First-principles data

Br1 H3 K4 [Pm-3m] by rSCAN (remark: doubtful: it includes the strain energy of another functional's geometry) → mixing energy relative to KBr and KH in the Fm-3m structure 69.56 meV atom⁻¹